Computed values

crystal; space group; case; theory; lowest plasmon energy (best-conducting or mean polarization) [eV]
SrMg₂Ag intermetallic; Cmcm; -; r2SCAN, for the best-conducting or the mean polarisation; 8.65
Mg₂PdIn₂ intermetallic; P4/mmm; wavelength: 633, thickness: 10; r2SCAN, for the best-conducting or the mean polarisation; 11.77
211 MAX phase Zr₂AlC; -; -; r2SCAN+rVV10, for the best-conducting or the mean polarisation; 16.86
barium magnesium iridium hydride BaMg₂IrH₈; P-3m1; -; r2SCAN+rVV10, for the best-conducting or the mean polarisation; 1.83
SrCu intermetallic; Cmcm; wavelength: 555, thickness: 10; PBEsol, for the best-conducting or the mean polarisation; 6.51
potassium thallium germanide KTlGe; P4₂/mmc; -; r2SCAN+rVV10, for the best-conducting or the mean polarisation; 9.62
Ca₂C₆Te; P-3m1; wavelength: 633, thickness: 10; PBE, for the best-conducting or the mean polarisation; 2.26
orthorhombic palladium monogermanide; -; wavelength: 633, thickness: 10; PBEsol, for the best-conducting or the mean polarisation; 17.39